First-principles data

TaNbTe4 (space group P1)
functional: HSE06
bandgap calculated with spin–orbit coupling (SOC): 0.00 eV

monoclinic gold indium telluride (AuInTe4) (space group C2/m)
functional: r2SCAN+rVV10
bandgap calculated with spin–orbit coupling (SOC): 0.00 eV

hexagonal ordered YTe0.25Se0.75 (space group P6_3/mmc)
functional: HSE06
bandgap calculated with spin–orbit coupling (SOC): 0.00 eV

monoclinic Ag2AuSbTe4 (space group P2/m)
functional: HSE06
bandgap calculated with spin–orbit coupling (SOC): 0.00 eV

CaAuGa2 (space group Cmcm)
functional: r2SCAN
bandgap calculated with spin–orbit coupling (SOC): 0.00 eV

orthorhombic Fe-Rh-Pt compound Fe5Rh6Pt (space group Cmmm)
functional: r2SCAN
bandgap calculated with spin–orbit coupling (SOC): 0.00 eV

monoclinic palladium bismuth selenide (Pd7Bi2Se2) (space group C2/m)
functional: r2SCAN
bandgap calculated with spin–orbit coupling (SOC): 0.00 eV

monoclinic In-Sn-Bi compound In7Sn3Bi2 (space group P2/m)
functional: r2SCAN
bandgap calculated with spin–orbit coupling (SOC): 0.00 eV